Crystal, Symmetry, Case, Theory, Result
Sr4Ir0.5Pd0.5O6, No. 167, randomly substituted solid solution, r²SCAN, ⟨d_NN(Ir–O)⟩ 2.06 Å; ⟨d_NN(Pd–O)⟩ 2.06 Å
Rh0.5Pd0.5Te, No. 194, randomly substituted solid solution, r²SCAN, average Pd–Pd nearest-neighbor distance 2.83 Å; ⟨d_NN(Pd–Rh)⟩ 2.87 Å; ⟨d_NN(Pd–Te)⟩ 2.81 Å; average Rh–Rh nearest-neighbor distance 2.89 Å; ⟨d_NN(Rh–Te)⟩ 2.73 Å
Hf0.875Mo0.125O2, P21/c, random alloy, r²SCAN, ⟨d_NN(Hf–O)⟩ 2.14 Å; ⟨d_NN(Mo–O)⟩ 2.11 Å
Mg0.25Co0.75F2, No. 136, randomly substituted solid solution, r²SCAN+U, ⟨d_NN(Co–F)⟩ 2.04 Å; ⟨d_NN(Mg–F)⟩ 2.00 Å
CaAu0.25Cu0.75In2, Cmcm, random alloy, r²SCAN, ⟨d_NN(Ca–Au)⟩ 3.18 Å; ⟨d_NN(Ca–Cu)⟩ 3.17 Å; ⟨d_NN(Au–In)⟩ 2.84 Å; ⟨d_NN(Cu–In)⟩ 2.75 Å
Mg0.643Cd0.357SiAs2, No. 122, randomly substituted solid solution, r²SCAN, ⟨d_NN(Cd–As)⟩ 2.65 Å; ⟨d_NN(Mg–As)⟩ 2.62 Å
ZnGeAsP, I-42d, random alloy, r²SCAN, ⟨d_NN(Zn–As)⟩ 2.44 Å; ⟨d_NN(Zn–P)⟩ 2.37 Å; ⟨d_NN(Ge–As)⟩ 2.43 Å; ⟨d_NN(Ge–P)⟩ 2.35 Å
Fe0.5Ni0.5B, Cmcm, random alloy, r²SCAN, ⟨d_NN(Fe–B)⟩ 2.14 Å; ⟨d_NN(Ni–B)⟩ 2.15 Å
Pt0.857Mo0.143S2, P-3m1, random alloy, r²SCAN+rVV10, ⟨d_NN(Pt–S)⟩ 2.39 Å; ⟨d_NN(Mo–S)⟩ 2.46 Å
ZrO0.152Se1.848, No. 164, randomly substituted solid solution, r²SCAN+rVV10, ⟨d_NN(Zr–Se)⟩ 2.69 Å; ⟨d_NN(Zr–O)⟩ 2.12 Å
Mo3S2Se2, No. 148, randomly substituted solid solution, r²SCAN, ⟨d_NN(Mo–S)⟩ 2.45 Å; ⟨d_NN(Mo–Se)⟩ 2.58 Å
Nb0.75Mo0.25Se2, No. 160, randomly substituted solid solution, r²SCAN+rVV10, ⟨d_NN(Mo–Se)⟩ 2.55 Å; ⟨d_NN(Nb–Se)⟩ 2.60 Å
Rh0.5Ni0.5Al, No. 221, randomly substituted solid solution, r²SCAN, ⟨d_NN(Ni–Al)⟩ 2.52 Å; ⟨d_NN(Rh–Al)⟩ 2.56 Å
Ta1.5V0.5GaC, P63/mmc, random alloy, r²SCAN, ⟨d_NN(Ta–C)⟩ 2.16 Å; ⟨d_NN(V–C)⟩ 2.06 Å
GdGa0.625Sc0.375O3, Pnma, random alloy, r²SCAN, ⟨d_NN(Ga–O)⟩ 2.00 Å; ⟨d_NN(Sc–O)⟩ 2.08 Å
Ga1.75V0.25O3, No. 167, randomly substituted solid solution, r²SCAN+U, ⟨d_NN(V–O)⟩ 2.02 Å; ⟨d_NN(Ga–O)⟩ 2.00 Å